PBEsol on HSE06 geometries run on bixbyite In2O3 [Ia-3], Ga on In's site next to N on O's site, charge +3, spin 1, on the In site with 6 O at a mean 2.19 Å, about C1 symmetry, nucleus: In with 5 O at 2.09 to 2.17 Å, 2.87 Å from the atom with the most spin (remark: the ground state is unsure) finished: quadrupole coupling eQVzz/h of ¹¹⁵In = 221 MHz, net spin on the atom (in its Voronoi cell) = 0.014 electrons